DFT results

## AlB2-type ZrB2 (P6/mmm), (11-20) surface, 4.7 Å film
LDA results
average distance from each atom to its closest neighbor: 1.979 angstrom
film thickness t from the outermost nuclear positions: 3.225 angstrom
smallest interatomic separation: 1.704 angstrom

## ordered Hf0.5Ti0.5O2 (I41/a)
PBE results
remark: doubtful: it includes the strain energy of another functional's geometry
mixing enthalpy with respect to P42/nmc HfO2 and P42/nmc TiO2: -58.48 meV atom⁻¹

## TaSiC2 (P63mc)
MACE-MPA-0 (machine-learned potential) results
elastic stiffness constant C44: 38.24 GPa

## frohbergite (FeTe2), (010)-oriented surface, 15.6 Å thick layer
RPBE results
remark: doubtful
work function Φ: 4.62 eV

## ordered Si0.25Ge0.75O2 (P3m1)
PBEsol results
volumetric mass density: 2.541 g/cm³
average distance from each atom to its closest neighbor: 1.685 angstrom
unit-cell edge length a: 5.565 angstrom
lattice parameter c: 9.114 angstrom
average nearest-neighbor distance around Si (CN = 4): 1.629 angstrom
average nearest-neighbor distance around Ge (CN = 4): 1.732 angstrom

## ZrTaC2 (R-3m), substitutional W on the Ta site, 12.5% W-doped
PBE results
density of electronic states g(E) within roughly 0.4 eV on either side of the Fermi level: 0.280 states/eV per atom

## CuInSSe (P3m1)
PBEsol results
unit-cell edge length a: 3.994 angstrom
lattice parameter c: 6.545 angstrom
volumetric mass density: 5.315 g/cm³
average distance from each atom to its closest neighbor: 2.380 angstrom
smallest interatomic separation: 2.304 angstrom

## rock-salt SnSe (Fm-3m), neutral H interstitial, 32-atom cell
PBEsol results
largest host-atom relaxation distance: 0.287 angstrom